Simulation summary

DFT-r2SCAN gives Sr2MnSbO6 in C2/m, no. 12 a net magnetic moment of 0.40 μB/atom.